{"compound": "amorphous In-Ga-Zn oxide (In:Ga:Zn = 2:1:3)", "system": "Ga atom (bonded to 4 O at 1.85 to 1.86 Å), defect-free, quenched sample 1", "method": "r²SCAN with semicore states", "remark": "such values missed their lab check; a learned potential made the glass", "gallium-71 quadrupolar coupling C_Q [MHz]": -6.4}
{"compound": "Ga2O3 in the amorphous phase", "system": "Ga atom (bonded to 5 O; 3.97 Å from the defect) at an O vacancy holding two H (charge 0; as two H on metals; the missing O was bonded to 4 Ga; nearest metals Ga at 1.8 Å, Ga at 2.1 Å, Ga at 2.2 Å, Ga at 2.3 Å and Ga at 3.2 Å)", "method": "r2SCAN", "remark": "not checked against measurements; a learned potential made the glass; with the core hole its sign may differ", "initial-state Ga 1s core-level shift (CLS) from the mean Ga binding energy in the defect-free film [eV]": -0.07, "Ga 1s binding energy shift in the initial-state approximation, relative to the same atom without the defect [eV]": 0.14}
{"compound": "O + Rh system (two neutral atoms in free space)", "system": "lowest electronic state found, head-on collision, by centre-of-mass energy", "method": "scalar-relativistic r²SCAN", "remark": "not checked against measurements", "minimum interatomic separation R_min in a collision at 1 eV [Å]": 1.326, "minimum interatomic separation R_min in a collision at 3 eV [Å]": 1.285, "minimum interatomic separation R_min in a collision at 10 eV [Å]": 1.185, "minimum interatomic separation R_min in a collision at 30 eV [Å]": 1.034, "minimum interatomic separation R_min in a collision at 100 eV [Å]": 0.827, "minimum interatomic separation R_min in a collision at 300 eV [Å]": 0.643}
{"compound": "t-phase ZrO2 (space group P42/nmc) with 6.25 cation% Si", "system": "clamped to the polar phase's (111) plane at -2% biaxial strain, in its own lowest orientation, one quasi-random Zr30Si2O64 cell", "method": "LDA", "remark": "the same calculation in r2SCAN+rVV10 missed its lab check; functionals disagree widely", "⟨ε^S⟩, static relative permittivity": 41.0, "static κ normal to the film at fixed strain, fourfold axis about 55° off the film normal": 50.5, "lowest principal low-frequency permittivity at constant strain, electronic plus ionic": 20.7, "ε_2^S (static, ε_1^S ≤ ε_2^S ≤ ε_3^S, principal values)": 35.6, "largest eigenvalue of the static dielectric tensor at fixed strain": 66.7}
{"compound": "*Hf(CH2) → *Hf + *CH2 on HfN(100), Hf/N-terminated", "method": "harmonic transition-state theory on optB88-vdW//rev-vdW-DF2", "remark": "the same calculation in rev-vdW-DF2 missed its lab check on barriers; the program warned about an electronic state", "log10 of the rate constant of the forward reaction in s⁻¹ at 200 °C": -8.0, "log10 of the rate constant of the forward reaction in s⁻¹ at 300 °C": -4.4, "log10 of the rate constant of the forward reaction in s⁻¹ at 400 °C": -1.9, "log10 of the backward rate constant in site⁻¹ s⁻¹ at 300 °C and unit coverages": 8.9}
{"compound": "elementary step Ru(OH)* → Ru* + OH* on the Al-terminated RuAl(100) slab", "method": "r²SCAN+rVV10//rev-vdW-DF2", "remark": "the same calculation in rev-vdW-DF2 missed its lab check", "activation energy from the adsorbed reactant [eV]": 0.23}
{"compound": "Zr_Ru defect 4.2 Å below the Ru(0001) surface", "method": "r²SCAN+rVV10 on rescaled rev-vdW-DF2 geometries", "remark": "the same calculation in rev-vdW-DF2 missed its lab check on pure metals", "substitutional formation energy E_form (Zr supplied by solid zirconium, Ru removed to solid ruthenium) [eV]": -0.25}
{"compound": "bare NiAl(110)", "system": "C atom (bonded to 2 H, O and C; one of 4 alike) of intact adsorbed Si(OEt)4, coverage 1.08 per nm²", "method": "r²SCAN on r²SCAN+rVV10 geometries", "remark": "partly dissociated, with a bond stretched by over 18%", "C Bader charge (ground state) [e]": 0.48, "range of initial-state C 1s core-level shifts among like atoms (max − min) [eV]": 0.35}
{"compound": "cubic Rh", "space_group": "Fm-3m", "system": "O adatom on the (111) surface, unreconstructed, with the B step (close-packed, with a triangular microfacet), on the vicinal (332) surface with terraces 12.3 Å wide, one O per 8.0 Å of step, with O at the step, bonded to 2 Rh of the step's edge", "method": "PBEsol", "Δz above the unrelaxed step-edge atoms [Å]": 1.05, "lateral offset from the unrelaxed step edge toward the lower terrace [Å]": 0.53, "shortest O-Rh interatomic distance [Å]": 1.86}
{"compound": "substrate-free 1L 2H-MoTe2 with one Y adatom", "method": "dielectric-dependent range-separated hybrid r²SCAN", "remark": "such values missed their lab check", "(+1/+2) CTL above the VBM [eV]": 0.37, "(+1/+2) CTL below the CBM [eV]": 1.54, "charge-state transition energy E(+2/+1) on the absolute vacuum scale [eV]": -5.03, "(0/+1) CTL above the VBM [eV]": 1.12, "(0/+1) CTL below the CBM [eV]": 0.78, "charge-state transition energy E(+1/0) on the absolute vacuum scale [eV]": -4.28}
{"compound": "gas-phase reaction B(nBu)Cl2 → BCl2 + nBu", "method": "PBE0-D3(BJ)", "B-C bond length to the leaving ligand in the reactant [Å]": 1.556, "cumulative Wiberg-Mayer bond order of the leaving ligand to the remaining fragment": 1.02, "relaxed force constant (1/compliance constant) of the scissile bond [N/m]": 380, "net Bader charge on the leaving group in the reactant [e]": -0.60, "electronic dissociation energy to unrelaxed fragments [kJ mol⁻¹]": 478}
{"compound": "amorphous SiO2 with 4.1 OH per nm²", "system": "reaction O-H* + Hf(NMe2)4 → O-Hf(NMe2)3* + HNMe2 (Hf(NMe2)4 = tetrakis(dimethylamido)hafnium) at a full inhibitor layer of bis(dimethylamino)dimethylsilane (bound by SiMe2(NMe2)2 + H* → SiC4H12N* + C2H7N; 2.1 per nm²), 1.45 nm² cell", "method": "ωB97M-V//r²SCAN+rVV10", "remark": "not checked against measurements; one patch of a glass that a learned potential made; the slab has a lower form", "E_TS − E(separated reactants) [eV]": -0.39, "surface reaction barrier starting from the adsorbed state [eV]": 0.45, "E(adsorbed products) − E(separated reactants) [eV]": -1.63, "reaction energy from the separated reactants to the separated products [eV]": -0.98}
{"compound": "rhombohedral LiNbO3", "space_group": "R3c", "system": "LiNbO3-type structure, in uniaxial strain normal to (0001), lateral lattice held", "method": "r2SCAN", "Nb-O bond length (most elongated bond of this type) under a tensile strain of 0% [Å]": 2.135, "Nb-O bond length (most elongated bond of this type) under a tensile strain of 1.2% [Å]": 2.150, "Nb-O bond length (most elongated bond of this type) under a tensile strain of 3% [Å]": 2.172, "Nb-O bond length (most elongated bond of this type) under a tensile strain of 6% [Å]": 2.214, "Nb-O bond length (most elongated bond of this type) under a tensile strain of 9% [Å]": 2.261}
{"compound": "gas-phase reaction MgEtCl → MgCl + Et", "method": "CCSD(T)//PBE0-D3(BJ)", "remark": "not checked against measurements", "reaction enthalpy for bond cleavage at 298 K [kJ mol⁻¹]": 238.4}
{"compound": "SiH3(NiPr2) adsorbed on Si(100)-(2×1), with one F on each dimer atom", "system": "coverage 0.85 per nm², reacted: split into SiC6H16NF (with F from the surface, unbound) and H (on Si), 1 Si-H bond opened", "method": "rev-vdW-DF2//r²SCAN+rVV10", "remark": "not checked against measurements; other products may be lower", "E_ads for reactive adsorption from the gas phase (negative if exothermic) [eV]": -1.15}
{"compound": "dissociative electron attachment to gas-phase Ge2H6 yielding GeH3⁻ + GeH3", "method": "CCSD(T)//ωB97X-D3(BJ)", "remark": "not checked against measurements", "reaction threshold energy from thermochemistry at 0 K [eV]": 1.37}
{"compound": "outward diffusion of Cl at the Al-terminated θ-CuAl2(001) surface", "system": "1.4 Cl atoms/nm², from its most stable site 2.15 to 4.3 Å deep to that up to 2.15 Å deep", "method": "r²SCAN+rVV10 on rescaled rev-vdW-DF2 geometries", "remark": "not checked against measurements; metastable, as a structure with a displaced host atom lies lower", "overall activation barrier E_a (not ZPE-corrected) [eV]": 0.67}
{"compound": "amorphous In-Ga-Zn oxide (In:Ga:Zn = 2:1:2)", "system": "Ga atom (neighbours O at 1.80, 1.81, 1.86 and 1.86 Å; nearest metal Ga at 3.12 Å), defect-free, quenched sample 1", "method": "r²SCAN ΔSCF", "remark": "not checked against measurements; a learned potential made the glass", "gallium 2p core-level binding energy minus its mean value in the film without defects [eV]": -0.27}
{"compound": "Ge(OH)⁻ formation by electron attachment to gas-phase GeO(OH) with loss of a neutral oxygen atom", "method": "ωB97M-V//ωB97X-D3(BJ)", "remark": "not checked against measurements", "reaction threshold energy from thermochemistry at 0 K [eV]": 3.50}
{"compound": "a-In-Ga-O (In:Ga = 2:1) containing an H_i defect", "system": "charge +1, as a hydroxyl whose O is bonded to Ga at 2.04 Å, In at 2.32 Å, In at 2.39 Å, with the next O 2.48 Å from H", "method": "r2SCAN", "remark": "a learned potential made the glass; this method's wavenumbers just missed their lab check", "harmonic O-H stretching frequency [cm-1]": 3664, "d(O–H) [Å]": 0.971, "net charge on H by Bader partitioning [e]": 0.58}
{"compound": "rutile polymorph of TiO2", "system": "(101) film at -2% biaxial strain, space group P21/c, the ideal rutile cell's axes", "method": "PBEsol on r²SCAN+rVV10 geometries", "remark": "not checked against measurements", "site-averaged aa component of the Ti Born effective charge tensor [e]": 6.49, "average Born effective charge of Ti along the b axis [e]": 6.38, "⟨Z*_cc⟩ of Ti [e]": 7.56, "site-averaged aa component of the O Born effective charge tensor [e]": -3.24, "average Born effective charge of O along the b axis [e]": -3.19, "⟨Z*_cc⟩ of O [e]": -3.78}
{"compound": "gas-phase dissociative electron attachment e⁻ + SnMeBr3 → SnMeBr2⁻ + Br", "method": "ωB97M-V//ωB97X-D3(BJ)", "remark": "not checked against measurements", "reaction threshold energy from thermochemistry at 0 K [eV]": -0.05}
{"compound": "AlH3* → AlH2* + H* on the Al-terminated Al3Ti(110) surface", "method": "rev-vdW-DF2", "d_TS(Al-H), breaking bond [Å]": 1.85, "magnitude of the imaginary frequency at the transition state in the rigid-slab approximation [cm-1]": 119, "transition-state net Bader charge of the adsorbate [e]": -0.94, "change in forward activation energy on including zero-point energy [eV]": -0.06}
{"compound": "reaction 3 Pt(MeCp)(CH3)3(g) + 1/2 Si2Cl6(g) → Pt3Si(s) + 3 cyclo[C(CH2)CHCHCHCH](g) + 9/4 C2H4(g) + 9/2 CH4(g) + 3 HCl(g)", "method": "r²SCAN+rVV10//rev-vdW-DF2", "remark": "this method missed its lab check, putting depositions too far uphill", "electronic energy of reaction [eV]": 0.19, "Gibbs free energy change at 200 °C for gaseous reactants and products each at 1 bar [eV]": -6.30, "Gibbs free energy change at 300 °C for gaseous reactants and products each at 1 bar [eV]": -7.50, "Gibbs free energy change at 400 °C for gaseous reactants and products each at 1 bar [eV]": -8.68}